Calculated properties

| Crystal | Case | Method | Remark | Lower limit of log10 of the uptake rate on Cl-terminated Si over that on SiO2 (400 °C) | Lower limit of log10 of the uptake rate on Cl-terminated Si over that on SiO2 (500 °C) | Lower limit of log10 of the uptake rate on Cl-terminated Si over that on SiO2 (600 °C) | Upper limit of log10 of the uptake rate on Cl-terminated Si over that on SiO2 (400 °C) | Upper limit of log10 of the uptake rate on Cl-terminated Si over that on SiO2 (500 °C) | Upper limit of log10 of the uptake rate on Cl-terminated Si over that on SiO2 (600 °C) |
|---|---|---|---|---|---|---|---|---|---|
| (100)-oriented Si substrate (2×1, every dimer atom bonded to one Cl) relative to an amorphous SiO2 substrate (4.1 OH/nm²) | initial uptake of Si2H6 with no inhibitor, p_precursor = 10 Pa | transition-state theory on HSE06-D3(BJ)//r2SCAN+rVV10 (no better than guessing on published processes) | r2SCAN+rVV10 missed its lab check on sticking probabilities; first steps on ideal surfaces, not a film's selectivity; one patch of a glass that a learned potential made; the limits are for a further step that takes 1 s or no time; the slab has a lower form; this approach missed its lab check on selectivity; uptake on Cl-terminated Si is rough | -7.7 | -6.6 | -5.7 | -1.7 | -1.3 | -1.0 |